Calculated properties

When Pt2Ag2O7 (Fd-3m) is calculated with DFT-r2SCAN, the plasma frequency is 1.56 eV, the Fermi-surface rms average of v_F is 2.08 ×10⁵ m/s, the ρ·λ is 46.0 ×10⁻¹⁶ Ω m² and the spin polarization of the current is -65 %. When RuNi5 (Cmmm) is calculated with DFT-r2SCAN, the plasma frequency is 5.09 eV, the Fermi-surface rms average of v_F is 3.78 ×10⁵ m/s, the ρ·λ is 9.34 ×10⁻¹⁶ Ω m², the lowest plasma frequency ω_p is 4.82 eV, the maximum Drude plasma frequency is 5.53 eV and the ρλ along the most favorable axis is 8.43 ×10⁻¹⁶ Ω m². We ran DFT-r2SCAN on Ga2Ru3Mo (P4/mmm) and found that its plasma frequency is 5.41 eV, its Fermi-surface rms average of v_F is 4.65 ×10⁵ m/s, its ρ·λ is 8.70 ×10⁻¹⁶ Ω m², its lowest plasma frequency ω_p is 3.55 eV, its maximum Drude plasma frequency is 6.13 eV and its ρλ along the most favorable axis is 6.74 ×10⁻¹⁶ Ω m². We ran DFT-r2SCAN on Ga4Cu2La3 (C2/m) and found that its plasma frequency is 2.70 eV, its Fermi-surface rms average of v_F is 3.23 ×10⁵ m/s, its ρ·λ is 24.6 ×10⁻¹⁶ Ω m², its lowest plasma frequency ω_p is 1.83 eV, its maximum Drude plasma frequency is 3.38 eV and its ρλ along the most favorable axis is 16.5 ×10⁻¹⁶ Ω m². We ran DFT-r2SCAN on Zn7Ni2Ca3 (R-3m) and found that its plasma frequency is 3.96 eV, its Fermi-surface rms average of v_F is 4.41 ×10⁵ m/s, its ρ·λ is 15.5 ×10⁻¹⁶ Ω m², its lowest plasma frequency ω_p is 3.73 eV, its maximum Drude plasma frequency is 4.37 eV and its ρλ along the most favorable axis is 12.3 ×10⁻¹⁶ Ω m². When Bi2SnGa (P4/mmm) is calculated with r2SCAN+rVV10, the plasma frequency is 8.08 eV, the Fermi-surface rms average of v_F is 11.8 ×10⁵ m/s, the ρ·λ is 9.40 ×10⁻¹⁶ Ω m², the lowest plasma frequency ω_p is 7.53 eV, the maximum Drude plasma frequency is 8.35 eV and the ρλ along the most favorable axis is 9.07 ×10⁻¹⁶ Ω m². When BaCa4Pd5 (P4/mmm) is calculated with DFT-r2SCAN, the plasma frequency is 3.18 eV, the Fermi-surface rms average of v_F is 5.59 ×10⁵ m/s, the ρ·λ is 29.9 ×10⁻¹⁶ Ω m², the lowest plasma frequency ω_p is 3.09 eV, the maximum Drude plasma frequency is 3.35 eV and the ρλ along the most favorable axis is 29.4 ×10⁻¹⁶ Ω m². We ran DFT-r2SCAN on Ni5Ir4Si4 (I4/m) and found that its plasma frequency is 3.74 eV, its Fermi-surface rms average of v_F is 3.29 ×10⁵ m/s, its ρ·λ is 12.9 ×10⁻¹⁶ Ω m², its lowest plasma frequency ω_p is 3.66 eV, its maximum Drude plasma frequency is 3.77 eV and its ρλ along the most favorable axis is 11.5 ×10⁻¹⁶ Ω m².